Calculated properties

crystal & system & theory & remark & segregation energy ΔE$_{seg}$ from a bulk Mo substitutional site (negative if bound) [eV] \\
\hline
Al at the Σ7 (321)[-111] symmetric tilt grain boundary in bcc Mo & substituting for Mo 2.0 Å from the boundary plane, one solute atom per 0.93 nm² & DFT (r2SCAN) & this method missed its lab check & -0.10 \\